| Crystal | Space group | Functional | Result | experiment |
|---|---|---|---|---|
| NiCl2·2H2O | C2/m | r2SCAN+U+rVV10 shifted to the HSE06 gap | refractive index in the long-wavelength limit 1.71; ε∞ 2.93; index of refraction at 589 nm 1.74; long-wavelength birefringence 0.105; Δn at 589 nm 0.115; Abbe no. 42 | refractive index = 1.723 (single crystal, at 589 nm, middle principal value, 293 K, immersion) |
| GaSiTe | R-3m | r2SCAN+rVV10 shifted to the HSE06 gap | refractive index in the long-wavelength limit 3.09; ε∞ 9.56; index of refraction at 589 nm 3.52; long-wavelength birefringence 0.093; Δn at 589 nm 0.008; direct absorption edge (α = 1 μm⁻¹) 2.44 eV | - |
| Mn11Ta4O21 | #165 | r2SCAN+U shifted to the HSE06 gap | refractive index in the long-wavelength limit 2.08; ε∞ 4.32; index of refraction at 589 nm 2.14; long-wavelength birefringence 0.027; Δn at 589 nm 0.030; Abbe no. 25 | - |
| C12H4F6 | #15 | r2SCAN+rVV10 shifted to the HSE06 gap | refractive index in the long-wavelength limit 1.76; ε∞ 3.10; index of refraction at 589 nm 1.81; long-wavelength birefringence 0.389; Δn at 589 nm 0.439; Abbe no. 22 | - |
| LiThAsO | P4/nmm | r2SCAN shifted to the HSE06 gap | refractive index in the long-wavelength limit 3.02; ε∞ 9.13; index of refraction at 589 nm 3.46; long-wavelength birefringence 0.313; Δn at 589 nm 0.388; direct absorption edge (α = 1 μm⁻¹) 1.31 eV | - |
| CaGa2VO6 | C2/c | r2SCAN+U shifted to the HSE06 gap | refractive index in the long-wavelength limit 1.83; ε∞ 3.37; index of refraction at 589 nm 1.87; long-wavelength birefringence 0.098; Δn at 589 nm 0.104; Abbe no. 35 | - |
| BaTiF6 | Fm-3m | r2SCAN shifted to the HSE06 gap | refractive index in the long-wavelength limit 1.40; ε∞ 1.97; index of refraction at 589 nm 1.42; Abbe no. 54; direct absorption edge (α = 1 μm⁻¹) 7.35 eV; calculated onset–gap separation (E_onset − E_gap) 0.14 eV | - |
| Zn2Mn(PO4)2 | #2 | r2SCAN+U shifted to the HSE06 gap | refractive index in the long-wavelength limit 1.71; ε∞ 2.91; index of refraction at 589 nm 1.72; long-wavelength birefringence 0.033; Δn at 589 nm 0.034; Abbe no. 64 | - |
| Mg3WO6 | #205 | r2SCAN shifted to the HSE06 gap | refractive index in the long-wavelength limit 1.88; ε∞ 3.55; index of refraction at 589 nm 1.93; Abbe no. 30; direct absorption edge (α = 1 μm⁻¹) 5.24 eV; calculated onset–gap separation (E_onset − E_gap) 0.05 eV | - |
| Na2CuMgCl5 | Cmc21 | r2SCAN shifted to the HSE06 gap | refractive index in the long-wavelength limit 1.69; ε∞ 2.87; index of refraction at 589 nm 1.72; long-wavelength birefringence 0.004; Δn at 589 nm 0.005; Abbe no. 44 | - |
| BaSmAuTe3 | #63 | r2SCAN+rVV10 shifted to the HSE06 gap | refractive index in the long-wavelength limit 2.99; ε∞ 8.96; index of refraction at 589 nm 3.51; long-wavelength birefringence 0.082; Δn at 589 nm 0.126; direct absorption edge (α = 1 μm⁻¹) 1.79 eV | - |
| BaBiF7 | Pa-3 | r2SCAN shifted to the HSE06 gap | refractive index in the long-wavelength limit 1.64; ε∞ 2.68; index of refraction at 589 nm 1.66; Abbe no. 36; direct absorption edge (α = 1 μm⁻¹) 4.39 eV; calculated onset–gap separation (E_onset − E_gap) 0.12 eV | - |